Calculated properties

transition-state theory on HSE06-D3(BJ)//r2SCAN+rVV10 (no better than guessing on published processes) gives the initial uptake of SnCl4 with no inhibitor on Cl-terminated Si(100)-(2×1) (one Cl per dimer atom) vs. a-SiO₂ (4.1 OH/nm²) (precursor pressure at the surface 10 Pa) (remark: r2SCAN+rVV10 missed its lab check on sticking probabilities; first steps on ideal surfaces, not a film's selectivity; one patch of a glass that a learned potential made; the limits are for a further step that takes 1 s or no time; the slab has a lower form; this approach missed its lab check on selectivity; uptake on Cl-terminated Si is rough; uptake on SiO2 may be too low) a log10(uptake rate on Cl-terminated Si / uptake rate on SiO₂) at 250 °C (lower bound) of -22.7, a log10(uptake rate on Cl-terminated Si / uptake rate on SiO₂) at 400 °C (lower bound) of -20.4, a log10(uptake rate on Cl-terminated Si / uptake rate on SiO₂) at 550 °C (lower bound) of -18.9, an upper bound of log₁₀ of the uptake rate on chlorine-terminated silicon relative to SiO₂ at 250 °C of -16.4, an upper bound of log₁₀ of the uptake rate on chlorine-terminated silicon relative to SiO₂ at 400 °C of -12.5 and an upper bound of log₁₀ of the uptake rate on chlorine-terminated silicon relative to SiO₂ at 550 °C of -10.0.